## V3N2 (space group R-3c)
r2SCAN meta-GGA results
root-mean-square displacement of V along one axis at 0 K: 0.037 Å
root-mean-square displacement of N along one axis at 0 K: 0.049 Å

## Cu3PSe2S2 (space group Pmn21), mobile holes (h⁺)
HSE06 + spin-orbit coupling results
S (300 K, doping 1e+18 cm⁻³): 505 μV/K
S (300 K, doping 1e+19 cm⁻³): 311 μV/K
S (300 K, doping 1e+20 cm⁻³): 150 μV/K
S (300 K, doping 1e+21 cm⁻³): 52 μV/K

## AlB2-type CrB2 (space group P6/mmm), at 600 K
r2SCAN meta-GGA results
remark: metallic, and in good metals electrons carry most of the heat; the lattice part leaves out scattering by electrons, so may be too high
a-axis lattice thermal conductivity: 38 W/(m·K)
b-direction phonon thermal conductivity kph: 38 W/(m·K)
lattice part of the thermal conductivity along c: 31 W/(m·K)

## AgV3O8 (space group P21/m), electrons
r2SCAN + spin-orbit coupling results
remark: The undoped crystal's own electrons and holes change the coefficient by 10 μV/K or more up to 10¹⁸ per cm³ at 600 K and up to 10¹⁹ at 900 K, and the second set's often at heavier doping and lower temperature too. Those values hang on the gap, and on giving electrons and holes the same relaxation time. r2SCAN usually makes a gap too narrow. HSE06 gives these bands a gap of 2.04 eV
S (300 K, doping 1e+18 cm⁻³): -686 μV/K
S (300 K, doping 1e+19 cm⁻³): -487 μV/K
S (300 K, doping 1e+20 cm⁻³): -290 μV/K
S (300 K, doping 1e+21 cm⁻³): -105 μV/K

## MnP-type PdSi, temperature: 600 K
r2SCAN meta-GGA results
median MFP of heat-carrying phonons: 16 nm
median vg (heat carriers): 2.7 km/s
median τph (heat carriers): 5.5 ps

## SrVO6P (space group P21/c), temperature: 300 K
r2SCAN meta-GGA results
cubic anharmonic force as a percentage of the harmonic force at classical thermal displacements: 14
Γ_4ph as a percentage of Γ_total for heat-carrying phonons: 9
100 × κC/(κP + κC): 17

## Ca4Al2(CO3)(OH)12·5H2O (space group P1)
r2SCAN and r2SCAN+rVV10 results
remark: signs depend on the cell's orientation
r53 (ionic): 0.28 pm/V
r11 (ionic): -0.06 pm/V
r61 (ionic): -0.18 pm/V
r12 (ionic): -0.15 pm/V
r52 (ionic): -0.22 pm/V
r22 (ionic): -0.21 pm/V

## TiS3 (space group Cmcm)
r2SCAN+rVV10 and r2SCAN results
wavenumber of the most intense infrared band: 273 cm⁻¹
absolute infrared intensity of the most intense band: 1020 km/mol
total infrared absorption intensity: 1308 km/mol
frequency of the highest polar LO mode: 565 cm⁻¹